Simulation summary

Calculations on the initial uptake of BCl3 with no inhibitor on bare Si(100), with buckled dimers (p(2×2)) versus amorphous Si3N4 with 4.3 NH2 and 4.3 NH per nm² (precursor at 10 Pa) with transition-state theory on HSE06-D3(BJ)//r2SCAN+rVV10 (no better than guessing on published processes) (remark: r2SCAN+rVV10 missed its lab check on sticking probabilities; first steps on ideal surfaces, not a film's selectivity; one patch of a glass that a learned potential made; the limits are for a further step that takes 1 s or no time; the slab has a lower form; this approach missed its lab check on selectivity; uptake on bare Si may be too high) yield a lower bound on log10 of the uptake rate on bare silicon relative to Si3N4 at 600 °C of -2.5 and an upper-bound log10 relative uptake rate on clean, unpassivated Si with respect to Si3N4 at 600 °C of 0.0.